DFT results

| compound | space group | system | method | recoil atom displacement after 59.18 fs [Å] | recoil atom displacement after 88.95 fs [Å] | recoil atom displacement after 134.08 fs [Å] | recoil atom displacement after 201.88 fs [Å] | recoil atom displacement after 298.81 fs [Å] | recoil atom displacement after 446.33 fs [Å] |
|---|---|---|---|---|---|---|---|---|---|
| germanium | Fd$\bar{3}$m | knocked-on germanium atom, single 51.4 eV recoil along [-0.04 -0.73 1] in a 144-atom cell at 0 K, 4-fold Ge coordination, launched 35° from the vector to a bonded neighbour, initial line of flight passing 0.6 Å from the Ge atom 4.0 Å ahead | r²SCAN molecular dynamics | 3.88 | 4.57 | 5.54 | 5.53 | 5.27 | 4.57 |